Simulation summary

## Ru(0001) (clean surface), reaction RuO4 → RuO3* + O* at a full inhibitor layer of ethanethiol (bound by EtSH → C2H5S* + ½ H2; 6.3 per nm²), less one molecule per cell,, in-plane cell area 1.57 nm², pressure of the gas 10 Pa
transition-state theory on rev-vdW-DF2//r2SCAN+rVV10 results
remark: not checked against measurements; an unconfirmed saddle; the inhibitors move aside, over an unknown barrier; with estimated vibrations
log10 of the reverse rate constant in s⁻¹ at 250 °C: 2.6
log10 of the reaction probability per surface collision at 250 °C: 0.0

## pristine TiN(100), reaction RuO4 → RuO3* + O* at a full inhibitor layer of benzotriazole (bound by benzotriazole → C6H4N3* + ½ H2; 5.0 per nm²), less one molecule per cell,, in-plane cell area 1.78 nm², pressure of the gas 10 Pa
transition-state theory on r2SCAN+rVV10 results
remark: not checked against measurements; from a constrained structure, not a true saddle; the rate leaves out the wait in a deeper state, so may be far too fast; the top may be a constrained point on the way into the layer; with estimated vibrations
log10 of the reverse rate constant in s⁻¹ at 250 °C: -34.3
log10 of the reaction probability per surface collision at 250 °C: -6.3

## W(110) (clean surface), reaction MoOCl4 → MoOCl3* + Cl* at a full inhibitor layer of 3-hexyne (bound by hexyne → C6H9* + ½ H2; 3.4 per nm²), less one molecule per cell,, in-plane cell area 1.48 nm², pressure of the gas 10 Pa
transition-state theory on r2SCAN+rVV10 results
remark: not checked against measurements; from a constrained structure, not a true saddle; with estimated vibrations
log10 of the reverse rate constant in s⁻¹ at 400 °C: 12.0
log10 of the reaction probability per surface collision at 400 °C: 0.0

## Mo(110) (clean surface), reaction Mo(NtBu)2(NMe2)2 → Mo(NtBu)2(NMe2)* + NMe2* (Mo(NtBu)2(NMe2)2 = bis(tert-butylimido)bis(dimethylamido)molybdenum) at a full inhibitor layer of 3-hexyne (bound by hexyne → C6H9* + ½ H2; 3.3 per nm²), less one molecule per cell,, in-plane cell area 1.54 nm², pressure of the gas 10 Pa
transition-state theory on r2SCAN+rVV10 results
remark: not checked against measurements; a product has no bond to the surface, and might desorb; from a constrained structure, not a true saddle; with estimated vibrations
log10 of the reverse rate constant in s⁻¹ at 250 °C: -6.8